Formula; Case; Theory; Remark; Result
amorphous InZnO_x (In/Zn = 1/1); "In atom (bonded to 6 O; 3.83 Å from the defect) at an O vacancy (charge +2; the missing O was bonded to 1 In and 3 Zn; nearest metals Zn at 1.9 Å, In at 2.1 Å, Zn at 2.2 Å, Zn at 3.1 Å and Zn at 3.2 Å)"; HSE06 on r2SCAN geometries; "such values missed their lab check, which had only other elements; a learned potential made the glass"; C_Q(¹¹⁵In) -121 MHz
amorphous InGaZnO4; "In atom (bonded to 5 O; to 4 O without the defect; 3.03 Å from the defect) at an O vacancy holding two H (charge +2; as one H on metal and a hydroxyl; the missing O was bonded to 2 In and 1 Ga; nearest metals Ga at 1.8 Å, In at 2.1 Å, In at 3.0 Å, Ga at 3.7 Å and Ga at 3.7 Å)"; DFT-r2SCAN; "such values missed their lab check, which had only other elements; a learned potential made the glass"; "C_Q(¹¹⁵In) 271 MHz; η (EFG) 0.40"
amorphous InZnO_x (In/Zn = 2/1); "In atom (bonded to 4 O; 2.74 Å from the defect) at interstitial H (charge -1; as H on metal; nearest metals In at 1.8 Å, In at 2.1 Å, In at 2.7 Å, Zn at 3.1 Å and Zn at 3.4 Å)"; DFT-r2SCAN; "such values missed their lab check, which had only other elements; a learned potential made the glass; usually not the lowest form at this charge; the sign means little, as η is near 1"; "C_Q(¹¹⁵In) -195 MHz; η (EFG) 0.94"
amorphous mixed oxide of indium, gallium and zinc in the atomic proportions 2:1:3; "In atom (bonded to 6 O; 3.39 Å from the defect) at interstitial H (charge -1; as H on metal; nearest metals Zn at 1.6 Å, Zn at 1.7 Å, In at 2.9 Å, In at 3.1 Å and Zn at 3.3 Å)"; LAK on r2SCAN geometries; "such values missed their lab check, which had only other elements; a learned potential made the glass; usually not the lowest form at this charge"; C_Q(¹¹⁵In) 92 MHz
In2O3 in the amorphous phase; "In atom (bonded to 4 O; to 5 O without the defect; 3.67 Å from the defect) at an O vacancy holding one H (charge +1; as H on metal; the missing O was bonded to 4 In; nearest metals In at 2.0 Å, In at 2.5 Å, In at 2.6 Å, In at 3.0 Å and In at 3.7 Å)"; DFT-r2SCAN; "such values missed their lab check, which had only other elements; a learned potential made the glass"; "C_Q(¹¹⁵In) 216 MHz; η (EFG) 0.79"
amorphous mixed oxide of indium, gallium and zinc in the atomic proportions 2:1:1; "In atom (bonded to 6 O; 3.97 Å from the defect) at interstitial H (charge +1; as a hydroxyl; nearest metals In at 2.6 Å, Ga at 2.6 Å, In at 2.6 Å, Ga at 2.6 Å and In at 2.9 Å)"; DFT-r2SCAN; "such values missed their lab check, which had only other elements; a learned potential made the glass; includes a lasting rearrangement of the glass"; "C_Q(¹¹⁵In) -208 MHz; η (EFG) 0.16"
amorphous mixed oxide of indium, gallium and zinc in the atomic proportions 2:2:1; "In atom (bonded to 5 O; 3.07 Å from the defect) at interstitial H (charge +1; as a hydroxyl; nearest metals In at 2.4 Å, In at 2.6 Å, Ga at 2.7 Å, In at 3.1 Å and In at 3.3 Å)"; HSE06 on r2SCAN geometries; "such values missed their lab check, which had only other elements; a learned potential made the glass; includes a lasting rearrangement of the glass"; C_Q(¹¹⁵In) -190 MHz
amorphous InGaO_x (In/Ga = 3/1); "In atom (bonded to 6 O; to 5 O without the defect; 3.88 Å from the defect) at interstitial H (charge +1; as a hydroxyl; nearest metals In at 2.6 Å, In at 2.7 Å, In at 2.8 Å, In at 2.9 Å and In at 3.0 Å)"; DFT-r2SCAN; "such values missed their lab check, which had only other elements; a learned potential made the glass; includes a lasting rearrangement of the glass"; "C_Q(¹¹⁵In) 287 MHz; η (EFG) 0.38"
amorphous In-Zn oxide (In:Zn = 1:2); In atom (bonded to 5 O at 2.06 to 2.33 Å), defect-free, quenched sample 1; DFT-r2SCAN; "such values missed their lab check, which had only other elements; a learned potential made the glass"; "C_Q(¹¹⁵In) -221 MHz; η (EFG) 0.37"
amorphous InGaO_x (In/Ga = 1/2); "In atom (bonded to 5 O; 3.35 Å from the defect) at an O vacancy holding one H (charge +1; as H on metal; the missing O was bonded to 4 In; nearest metals In at 2.1 Å, In at 2.2 Å, In at 2.3 Å, Ga at 3.3 Å and In at 3.6 Å)"; LAK on r2SCAN geometries; "such values missed their lab check, which had only other elements; a learned potential made the glass"; C_Q(¹¹⁵In) -178 MHz
amorphous mixed oxide of indium, gallium and zinc in the atomic proportions 1:1:4; In atom (bonded to 5 O at 2.10 to 2.27 Å), defect-free, quenched sample 3; DFT-r2SCAN; "such values missed their lab check, which had only other elements; a learned potential made the glass"; "C_Q(¹¹⁵In) -105 MHz; η (EFG) 0.79"
amorphous mixed oxide of indium, gallium and zinc in the atomic proportions 4:1:1; "In atom (bonded to 5 O; 3.78 Å from the defect) at an O vacancy holding one H (charge +1; as H on metal; the missing O was bonded to 3 In and 1 Ga; nearest metals In at 2.2 Å, In at 2.3 Å, Zn at 2.8 Å, In at 2.8 Å and Ga at 3.3 Å)"; LAK on r2SCAN geometries; "such values missed their lab check, which had only other elements; a learned potential made the glass"; C_Q(¹¹⁵In) -155 MHz
amorphous mixed oxide of indium, gallium and zinc in the atomic proportions 10:1:1; "In atom (bonded to 5 O; to 6 O without the defect; 2.31 Å from the defect) at an O vacancy (charge +2; the missing O was bonded to 2 In, 1 Ga and 1 Zn; nearest metals Zn at 1.9 Å, In at 2.3 Å, In at 2.5 Å, Ga at 2.5 Å and Ga at 3.6 Å)"; LAK on r2SCAN geometries; "such values missed their lab check, which had only other elements; a learned potential made the glass"; C_Q(¹¹⁵In) 314 MHz
amorphous In-Ga-Zn oxide (In:Ga:Zn = 1:1:2); In atom (bonded to 5 O at 2.08 to 2.21 Å), defect-free, quenched sample 2; r2SCAN with semicore states; "such values missed their lab check, which had only other elements; a learned potential made the glass"; C_Q(¹¹⁵In) -120 MHz
amorphous mixed oxide of indium, gallium and zinc in the atomic proportions 4:2:3; "In atom (bonded to 5 O; 2.25 Å from the defect) at an O vacancy holding one H (charge +1; as H on metal; the missing O was bonded to 3 In; nearest metals In at 2.0 Å, In at 2.2 Å, In at 2.2 Å, Ga at 3.0 Å and Zn at 3.1 Å)"; DFT-r2SCAN; "such values missed their lab check, which had only other elements; a learned potential made the glass"; "C_Q(¹¹⁵In) 217 MHz; η (EFG) 0.32"
amorphous mixed oxide of indium, gallium and zinc in the atomic proportions 3:1:1; "In atom (bonded to 5 O; to 6 O without the defect; 3.11 Å from the defect) at an O vacancy holding one H (charge +1; as H on metal; the missing O was bonded to 2 In and 2 Zn; nearest metals Zn at 1.8 Å, In at 2.2 Å, Zn at 2.6 Å, In at 3.1 Å and Ga at 3.1 Å)"; DFT-r2SCAN; "such values missed their lab check, which had only other elements; a learned potential made the glass"; "C_Q(¹¹⁵In) 257 MHz; η (EFG) 0.17"
amorphous InZnO_x (In/Zn = 5/1); "In atom (bonded to 6 O; to 5 O without the defect; 2.64 Å from the defect) at interstitial H (charge -1; as a hydroxyl; nearest metals Zn at 2.5 Å, In at 2.6 Å, In at 2.8 Å, In at 2.9 Å and In at 2.9 Å)"; HSE06 on r2SCAN geometries; "such values missed their lab check, which had only other elements; a learned potential made the glass; it may ionize in a larger cell; metals trap two of the electrons, and in HSE06 such forms are almost never as stable as charge +1; includes a lasting rearrangement of the glass"; C_Q(¹¹⁵In) 144 MHz
amorphous In-Ga-Zn oxide (In:Ga:Zn = 5:1:6); "In atom (with a share of the trapped electrons; neighbours O at 2.08, 2.16, 2.27 and 2.30 Å; nearest metal Ga at 2.85 Å; 1.77 Å from the defect) at an O vacancy (charge 0; the missing O was bonded to 1 In, 1 Ga and 2 Zn; nearest metals Ga at 1.7 Å, In at 1.8 Å, Zn at 1.9 Å, Zn at 2.8 Å and Zn at 2.9 Å)"; HSE06 on r2SCAN geometries; "such values missed their lab check, which had only other elements; a learned potential made the glass"; "C_Q(¹¹⁵In) -187 MHz; η (EFG) 0.67"
amorphous In-Ga-Zn oxide (In:Ga:Zn = 1:3:2); "In atom (neighbours O at 2.01, 2.12, 2.17 and 2.59 Å; H at 1.69 Å; nearest metal Ga at 3.07 Å; 1.7 Å from the defect) at an O vacancy holding two H (charge 0; as two H on metals; the missing O was bonded to 2 In and 1 Ga; nearest metals In at 1.8 Å, Ga at 1.8 Å, In at 2.3 Å, Ga at 3.1 Å and Ga at 3.2 Å)"; HSE06 on r2SCAN geometries; "such values missed their lab check, which had only other elements; a learned potential made the glass"; "C_Q(¹¹⁵In) -498 MHz; η (EFG) 0.20"
amorphous mixed oxide of indium, gallium and zinc in the atomic proportions 5:1:3; "In atom (bonded to 5 O and 1 H; to 6 O without the defect; 1.89 Å from the defect) at an O vacancy holding one H (charge -1; as H on metal; the missing O was bonded to 2 In, 1 Ga and 1 Zn; nearest metals In at 1.8 Å, In at 1.9 Å, In at 2.7 Å, In at 3.3 Å and Ga at 3.6 Å)"; LAK on r2SCAN geometries; "such values missed their lab check, which had only other elements; a learned potential made the glass; it may ionize in a larger cell; metals trap two of the electrons, and in HSE06 such forms are almost never as stable as charge +1"; C_Q(¹¹⁵In) 184 MHz
amorphous In-Ga-Zn oxide (In:Ga:Zn = 3:1:2); In atom (bonded to 6 O at 2.06 to 2.32 Å), defect-free, quenched sample 7; r2SCAN with semicore states; "such values missed their lab check, which had only other elements; a learned potential made the glass; the sign means little, as η is near 1"; C_Q(¹¹⁵In) -235 MHz
amorphous InZnO_x (In/Zn = 1/5); In atom (bonded to 5 O at 2.11 to 2.29 Å), defect-free, quenched sample 2; DFT-r2SCAN; "such values missed their lab check, which had only other elements; a learned potential made the glass"; "C_Q(¹¹⁵In) 161 MHz; η (EFG) 0.59"
amorphous mixed oxide of indium, gallium and zinc in the atomic proportions 2:1:2; In atom (bonded to 5 O at 2.10 to 2.25 Å), defect-free, quenched sample 1; HSE06 on r2SCAN geometries; "such values missed their lab check, which had only other elements; a learned potential made the glass"; C_Q(¹¹⁵In) 202 MHz
amorphous InGaO_x (In/Ga = 1/1); "In atom (with a share of the trapped electrons; neighbours O at 2.16, 2.20, 2.24, 2.25 and 2.30 Å; nearest metal Ga at 2.95 Å; 3.12 Å from the defect) at an O vacancy holding one H (charge -1; as H on metal; the missing O was bonded to 1 In and 2 Ga; nearest metals Ga at 1.9 Å, Ga at 2.0 Å, In at 2.2 Å, In at 3.1 Å and Ga at 3.2 Å)"; LAK on r2SCAN geometries; "such values missed their lab check, which had only other elements; a learned potential made the glass; it may ionize in a larger cell; metals trap two of the electrons, and in HSE06 such forms are almost never as stable as charge +1"; "C_Q(¹¹⁵In) -155 MHz; η (EFG) 0.41"